When Fe2O3·5H2O (C2) is calculated with r2SCAN+rVV10, the V/N is 8 Å³ per atom.

When Nb3Bi (No. 223) is calculated with PBE, the E_form is 0.0 eV atom⁻¹.

We ran r2SCAN+rVV10 on LaTh2H6 (No. 164) and found that its net magnetization is 0.0 Bohr magnetons per atom.

We ran a learned potential, on a structure that the potential relaxed and DFT didn't on La2Te3 (Immm) and found that its equilibrium volume V_0 from ML force field relaxation only (no DFT relaxation) is 40.42 Å³ per atom, its MLIP formation energy (MLIP-relaxed structure, no DFT relaxation) is -1.717 eV atom⁻¹ and its ML-potential decomposition energy (negative if stable, structure relaxed by the potential and not by DFT) is 127 meV atom⁻¹. Experiment gives La2Te3 (I-43d) a formation enthalpy of -187.5 kcal/mol (298 K).

We ran PBE on Li5Cu2C12 (P-6m2) and found that its V/N is 11 Å³ per atom.

When SrLaCd (P4/mbm) is calculated with r²SCAN, the V/N is 38 Å³ per atom.

We ran r²SCAN on LaLuO3 (Pnma) and found that its V/N is 15 Å³ per atom.

We ran PBE on NaUS2 (No. 166) and found that its E_form is -1.4 eV atom⁻¹.

We ran r2SCAN+rVV10 on Rb2GeAs2 (No. 72) and found that its net magnetization is 0.0 Bohr magnetons per atom.

When Mg2Sb2O5 (No. 15) is calculated with PBE, the D_calc is 3.69 g/cm^3, the energy above the convex hull of competing phases is 80 meV atom⁻¹ and the cohesive energy is 4.53 eV atom⁻¹.

We ran r2SCAN+U on Cs4InCrCl8 (I4/mmm) and found that its E_form is -1.8 eV atom⁻¹.

We ran r2SCAN+rVV10 on Mn5Sb3O16 (No. 2) and found that its maximum local magnetic moment is 3.26 μB, its magnetisation μ_0M is 0.83 T, its absolute value of the spin polarization at E_F is 100 % and its energy of the lowest non-ferromagnetic order relative to the ferromagnetic state is 14 meV per magnetic atom.

We ran r²SCAN on Na2O (P-62m) and found that its D_calc is 2.70 g/cm^3, its energy above the convex hull of competing phases is 73 meV atom⁻¹ and its cohesive energy is 2.95 eV atom⁻¹. Experimentally, Na2O (Fm-3m) has a density of 2.36 g/cm³ and a cohesive energy of 210 kcal/mol (298 K).

We ran RPBE on Na3BiCdO5 (P-1) (compare: mixture) and found that its volume calculated with the RPBE functional is 14.21 Å³ per atom and its formation energy computed using the RPBE functional is -1.193 eV atom⁻¹.

We ran r2SCAN+U on NaVWCl6 (No. 149) and found that its D_calc is 3.62 g/cm^3 and its energy above the convex hull of competing phases is -5 meV atom⁻¹.

When BeMnGeTe4 (No. 82) is calculated with r2SCAN+rVV10, the net magnetization is 0.0 Bohr magnetons per atom.